Simulation summary

Calculations on the band of the symmetric C-H stretch of CH2 bonded to two C (mixed with the C-H stretch of CH bonded to two C and Ir; the higher in wavenumber of 2 such; 2 modes per cell) at the reacting site after the step O-H* + Ir(EtCp)(cod) → O-Ir(cod)* + EtCpH (cod = 1,5-cyclooctadiene) on (101) surface of α-cristobalite SiO2 with 4.9 Q³ silanols/nm² (1.6 nm² cell) with PBEsol (remark: such values missed their lab check in r2SCAN+rVV10; another conformer than in r2SCAN+rVV10; the product may have lower forms) yield an intensity-weighted average harmonic wavenumber of 2960 1/cm.